Simulation summary

Task: estimate the r2SCAN+rVV10 result for an O atom (in C6H14O2Ti; bonded to C and Ti) of the adsorbed product of the step O-H* + O-Ti(OiPr)3* → (O)2Ti(OiPr)2* + iPrOH (earlier: Ti(OiPr)4 binds at O-H and loses OiPr as iPrOH) on OH-terminated m-HfO2(-111) (terminal OH: 2.3 nm⁻², bridging OH: 2.3 nm⁻²) (coverage 0.76 per nm²) (remark: the product may have lower forms).
Answer: bond length O-C 1.42 Å, bond length O-Ti 1.79 Å and height above the adsorbate-free surface's top heavy atom 2.0 Å

Task: estimate the r2SCAN+rVV10 result for an O atom (bonded to C, and to Ti of the surface) of intact adsorbed acetic acid on fluorine-terminated anatase TiO2(101) (5.2 terminal F/nm², 5.2 bridging F/nm²) (coverage 0.86 per nm²).
Answer: bond length O-C 1.24 Å, bond length O-Ti (to the surface) 2.14 Å and height above the adsorbate-free surface's top heavy atom -0.1 Å